Calculated properties

Calculations on a defect of charge +2 consisting of holes self-trapped as a peroxide in a loosely packed amorphous InGaZnO4 network of density 5.24 g/cm³ (mean over sites at the top of the valence band) with DD-PBE0 (remark: a learned potential made the glass; not checked against measurements, and a related check on crystals missed) yield a trap depth Ec − Et (+2/0) of 2.41 eV and a trap level Et − Ev (+2/0) of 1.35 eV.
With r2SCAN+rVV10, we obtain for acetylacetone (enol) adsorbed on fluorinated rutile SnO2(110), with 4.7 terminal F and 4.7 bridging F per nm² (coverage 0.78 per nm², intact) a surface deformation energy of 1.08 eV, an E(adsorbate in adsorbed geometry) − E(relaxed free adsorbate) of 0.37 eV, an interaction energy between the distorted adsorbate and distorted surface of -2.47 eV and a nonlocal dispersion component of E_ads of -0.39 eV.
Calculations on vacancy-compensated Cd-doped Pca2₁ Hf0.5Zr0.5O2, Cd on 6.25% of cation sites and vacancies on 3.12% of O sites (stress-free, one quasi-random Hf15Zr15Cd2O62 cell, uniform polarization reversal through the tetragonal structure) with GGA-PBEsol (remark: the same calculation in r2SCAN+rVV10 missed its lab check; real films switch at far lower fields) yield an Ec,int from the path's maximum slope, forward direction of 10.7 MV/cm and an ideal coercive field from the steepest point of the switching energy profile, backward of 6.0 MV/cm.
With r2SCAN+rVV10, we obtain for one CO2 molecule in low-density amorphous SiO2 (at one cell's bottleneck, in a ring of 12 Si and 12 O atoms, centred 2.91 Å from the nearest atom of the undisturbed glass, closest contact O to O 2.93 Å) (remark: the glass is a bond-switching model; one of the path's saddles is unconfirmed, so the barrier may be too low; the top is approximate, as no saddle converged) a hop distance over the barrier of 1.6 Å, a Δr_max of the glass atoms (initial to final state of the jump) of 0.5 Å, a barrier height of that single hop above the higher of its two minima, at coarser numerical settings of 0.01 eV and a barrier height of that single hop above the lower of its two minima, at coarser numerical settings of 0.09 eV.
Calculations on an ordered monolayer of the phosphonic acid C10H6F17O3P (R-PO(OH)2 → RPO3H* + H*, R = 1H,1H,2H,2H-perfluorodecyl, H* on a surface anion) on bare (111) surface of Cu2O (1.61 molecules per nm², 1 per cell) with rev-vdW-DF2 (remark: this kind of calculation missed its lab check; a non-stoichiometric surface may be more stable; protons moved, so the layer isn't quite the equation's product; includes a rearrangement of the surface) yield a coating thickness t (highest atom of the surface before coating to highest atom of the monolayer, H ignored) of 8.6 Å.
With HISS, we obtain for As on Hf's site in monoclinic HfO2 (space group P21/c) (net spin 1 μB at charge 0 and 0 μB at charge -1) (remark: one charge is never the lowest (negative U); such values missed their lab check) a structural relaxation energy of the q = 0 state from the atomic positions of the q = -1 state of 1.11 eV, a dimensionless Huang–Rhys coupling constant S for the defect relaxing in charge state 0 from its charge -1 geometry of 26, an energy of the effective phonon mode at charge 0, 1D configuration coordinate for the 0/-1 transition of 37 meV, a structural relaxation energy of the q = -1 state from the atomic positions of the q = 0 state of 1.41 eV, a dimensionless Huang–Rhys coupling constant S for the defect relaxing in charge state -1 from its charge 0 geometry of 33 and an energy of the effective phonon mode at charge -1, 1D configuration coordinate for the 0/-1 transition of 38 meV.
With scalar-relativistic r2SCAN, we obtain for an isolated pair of neutral In and Bi atoms (lowest electronic state found) a highest occupied one-electron energy level at an internuclear separation of 1.5 Å of -6.10 eV, a highest occupied one-electron energy level at an internuclear separation of 1.6 Å of -5.90 eV, a highest occupied one-electron energy level at an internuclear separation of 1.8 Å of -5.58 eV, a highest occupied one-electron energy level at an internuclear separation of 2 Å of -5.30 eV, a highest occupied one-electron energy level at an internuclear separation of 2.2 Å of -5.00 eV and a highest occupied one-electron energy level at an internuclear separation of 2.4 Å of -4.75 eV.
Calculations on the first intermediate in the aqueous cleavage of the Si-Si bond of Si(SiH3)2(OH)-SiH3 (a cluster model of silicon) by HF (6 further explicit waters, etchant at 1 mol/L, associative path; at this point: adduct) with ωB97M-V/SMD//B3LYP-D4 yield a Si(central)–Si(leaving) Wiberg index of 0.84, a central Si atomic charge (IAO) of 0.69 e, an IAO-derived partial atomic charge on the Si being displaced of 0.20 e and a Wiberg bond order of the new Si–F bond of 0.28.
With binary-encounter-Bethe (BEB) theory on Hartree-Fock orbitals with an ωB97M-V threshold, we obtain for gaseous Ca(OH)2 (name: dihydroxocalcium) (remark: not checked against measurements) a total electron-impact ionization cross section at the peak of 7.29 Å² and a peak position of the electron-impact ionization cross section of 77 eV.
With PBE0-D3(BJ), we obtain for the gas-phase reaction TiCpCl3 → TiCl3 + Cp (remark: not checked against measurements) a ΔH_diss(298 K) of the bond of 301.6 kJ mol⁻¹ and a reaction entropy at 298 K and 1 bar of 219 J/(mol K).
Calculations on Mn diffusing interstitially in bixbyite In2O3 (space group Ia-3) (path: the lowest for long-range travel, charge +3) with HSE (remark: depends on the cell's size; not checked against measurements) yield a migration barrier of 0.71 eV.
Calculations on an O atom (bonded to 1 In and 3 Zn; 3.32 Å from the defect) at an O vacancy holding one H (charge +1; as H on metal; the missing O was bonded to 2 In, 1 Ga and 1 Zn; nearest metals Ga at 1.7 Å, In at 2.1 Å, In at 2.6 Å, Zn at 2.6 Å and Ga at 3.7 Å) in a-In–Ga–Zn–O with cation ratio In:Ga:Zn = 1:3:2 with HSE06 on r2SCAN geometries (remark: such values missed their lab check; a learned potential made the glass) yield a ¹⁷O QCC (C_Q) of -2.93 MHz.
With HSE06 on r2SCAN geometries, we obtain for Mn on B's site at the coherent twin boundary on (111) in BAs (space group F-43m) (a rotation twin, charge -1) (remark: not checked against measurements) a dopant segregation energy at the site closest to the fault plane, taken from the side of the polar fault with the lower dopant energy, negative values meaning segregation is favored of -0.098 eV.
With DD-PBE0 on HSE06 geometries, we obtain for substitutional Pd (Pd_Si) in diamond cubic Si (charge -1, spin 1/2, about C1 symmetry, nucleus: Si with 3 Si at 2.34 to 2.38 Å and 1 Pd at 2.36 Å, 2.36 Å from the atom with the most spin) (remark: not the lowest state that a search found; the ground state is unsure; rough, as it's sensitive to the k-mesh; the isotropic part lacks core polarization) an isotropic hyperfine interaction with the ²⁹Si nucleus of -108 MHz and an anisotropic ²⁹Si hyperfine constant b (A∥ = a + 2b) of -15.7 MHz.
Calculations on an O atom (bonded to 2 Si at 1.61 Å with an angle of 144°; 5.7 Å into the amorphous SiO2 from the interface) in a stack of SiO2 on Si(001) (model 3) with PBEsol ΔSCF on HSE06 geometries (remark: atoms' shifts narrowly missed their lab check; one small model of the interface) yield an O 1s chemical shift from the average binding energy in the bulk-like region of the amorphous SiO2 of -0.01 eV, an initial-state O 1s CLS (vs. a-SiO2 interior average) of -0.06 eV and an O 1s final-state shift vs. the mean BE inside the a-SiO2 layer of 0.05 eV.
With rev-vdW-DF2, we obtain for TaCl5(ads) on nitrogen-terminated ε-TaN(10-11) a zero-point energy change on adsorption (ΔZPE) of 0.02 eV, a q_ads (Bader) of -0.85 e, a ΔΦ upon adsorption (1 adsorbate per 1.12 nm²) of 0.40 eV and a harmonic ν_max of the adsorbate of 365 cm⁻¹.
Calculations on the gas-phase dissociative ionization e⁻ + PdS → Pd + S⁺ + 2 e⁻ with ωB97M-V//ωB97X-D3(BJ) (remark: not checked against measurements) yield a minimum energy thermochemically required for the reaction at 0 K of 12.70 eV.
With harmonic transition-state theory on r2SCAN+rVV10//rev-vdW-DF2, we obtain for the dissociation of adsorbed CH3CHCH2 into adsorbed CH2CHCH2 and H on O-precovered Ir(211) (3.7 O atoms per nm²) (1.09 nm² cell) (remark: the same calculation in rev-vdW-DF2 missed its lab check on clean surfaces' barriers; the barrier may be too high, as the path starts above the reactants' lowest state) a log10 of the forward rate constant in s⁻¹ at 200 °C of 8.4, a log10 of the forward rate constant in s⁻¹ at 300 °C of 9.1, a log10 of the forward rate constant in s⁻¹ at 400 °C of 9.5 and a log10 of the site-normalized backward rate constant in s⁻¹ at unit coverages, 300 °C of 5.3.
With ωB97M-V//ωB97X-D3(BJ), we obtain for the gas-phase dissociation AlMe2(OCH2CF3)⁻ → AlMe2⁻ + OCH2CF3 (remark: not checked against measurements) a reaction energy for dissociation at 0 K of 4.42 eV.
With RPBE//r2SCAN+rVV10, we obtain for the removal of one surface atom as Ru(g) on Ru (10-10) surface, no adsorbates (0.92 nm² cell) (remark: not checked against measurements; an upper bound; its electronic state is in doubt; r2SCAN+rVV10's magnetism here may be an artefact) an E_removal (easiest site found, any ligands from the surface) of 6.92 eV.
Calculations on an isolated neutral N–Cl atom pair (lowest electronic state found, relative to the separate atoms) with scalar-relativistic CCSD(T) (remark: not checked against measurements) yield a V(r = 0.8 Å) of 68.82 eV, a V(r = 0.9 Å) of 36.99 eV, a V(r = 1 Å) of 18.76 eV, a V(r = 1.1 Å) of 8.487 eV, a V(r = 1.2 Å) of 2.816 eV and a V(r = 1.3 Å) of -0.223 eV.
With transition-state theory on r2SCAN+rVV10, we obtain for a single Al adatom on Al(111) with 25% of the surface-layer atoms replaced by Ta (remark: not checked against measurements; the added element's arrangement is assumed) a per-path rate constant for hopping in the lowest-barrier direction at 25 °C of 1.3e+06 s⁻¹, a per-path rate constant for hopping in the lowest-barrier direction at 100 °C of 2.3e+07 s⁻¹, a per-path rate constant for hopping in the lowest-barrier direction at 250 °C of 5.8e+08 s⁻¹ and a per-path rate constant for hopping in the lowest-barrier direction at 400 °C of 3.5e+09 s⁻¹.
Calculations on P_Ti at the (011) twin boundary in C54 TiSi2 (one solute atom per 1.13 nm², with a the shortest axis and c the longest) with GGA-PBEsol (remark: not checked against measurements) yield a min E_seg vs. substitutional solute in bulk TiSi2 (E_seg < 0: segregation favored) of -0.87 eV.
Calculations on the gas-phase dissociation iPr-amd⁻ → (CH3)2CHNC(CH3)NC(CH3)2 + H⁻ (parent molecule: the neutral radical of the N,N'-diisopropylacetamidinato ligand) with ωB97M-V//ωB97X-D3(BJ) (remark: not checked against measurements) yield a reaction energy for dissociation at 0 K of 2.45 eV.
Calculations on methanesulfonic acid adsorbed on bare Cu(111) slab (0.88 nm² cell) with r2SCAN+rVV10 yield a molecular ΔE_ads (negative for binding) of -0.71 eV.
With harmonic transition-state theory on RPBE//rev-vdW-DF2, we obtain for loss of one Cl atom from adsorbed Al(CH3)2Cl to the surface, forming Al(CH3)2* and Cl*, on Al-terminated Al3Ti(110) (remark: an adsorbate has partly split; only an estimate, as no saddle converged) a log10 of the forward rate constant in s⁻¹ at 200 °C of 13.0, a log10 of the forward rate constant in s⁻¹ at 300 °C of 13.0 and a log10 of the forward rate constant in s⁻¹ at 400 °C of 12.9.
With HSE06 on r2SCAN geometries, we obtain for an O atom (bonded to 2 In and 2 Ga at 1.95 to 2.65 Å) in amorphous In-Ga-O with In:Ga = 1:1 (defect-free, quenched sample 1) (remark: such values missed their lab check; a learned potential made the glass) a ¹⁷O QCC (C_Q) of 3.53 MHz.
Calculations on BH3 adsorbed on bare Co(0001) (coverage 1.19 per nm², intact) with rev-vdW-DF2 (remark: the same calculation in r2SCAN+rVV10 missed its lab check; counts from the monomer, though the vapour can be largely dimers) yield a ΔE_ads (negative means binding) of -2.32 eV.
Calculations on the Ge–Si bond-breaking reaction with two HF in aqueous etching of SiGe, modeled by the GeH2(SiH3)-SiH3 cluster (3 further explicit waters, etchant at 1 mol/L, its parts already together, direct path with no adduct) with LC-ωPBE-D3(BJ)/SMD//B3LYP-D4 (remark: this method missed its lab check) yield a relative Gibbs energy of the pre-reactive complex (25 °C, separated reactants as zero) of 29.1 kJ mol⁻¹, a Gibbs free energy of the transition state (Ge–F formation, Ge–Si cleavage, 4 H transfers) relative to the separated reactants at 25 °C of 188.5 kJ mol⁻¹ and a G(product complex) − G(separated reactants) at 25 °C of 30.7 kJ mol⁻¹.
With ωB97M-V//ωB97X-D3(BJ), we obtain for gaseous TaOF2 (name: difluorooxotantalum) (remark: not checked against measurements) an ionisation energy (vertical) of 9.52 eV, an adiabatic ionization potential of 9.01 eV, a vertical electron affinity of 1.82 eV, an adiabatic electron affinity Eea of 1.84 eV and a vertical detachment energy of the anion of 1.93 eV.
With r2SCAN+rVV10, we obtain for charge-compensated Sc-doped tetragonal Hf0.5Zr0.5O2 (P42/nmc) with Sc on 12.5% of cation sites and vacancies on 3.12% of O sites (clamped to the polar phase's (111) plane at +2% biaxial strain, in its own lowest orientation, one quasi-random Hf14Zr14Sc4O62 cell) (remark: not checked against measurements; the tetragonal cell is distorted, and is tetragonal only on average) a tr(ε∞)/3 of 4.80.
With DD-PBE0, we obtain for N on O's site in amorphous In-Ga-Zn oxide (In:Ga:Zn = 3:1:2) (at an O site originally bonded to Ga at 1.95 Å, In at 2.08 Å, In at 2.19 Å, In at 2.27 Å) (remark: a learned potential made the glass; not checked against measurements, and a related check on crystals missed; one site in one model) a trap depth Ec − Et (+1/-1) of 0.90 eV and a trap level Et − Ev (+1/-1) of 2.12 eV.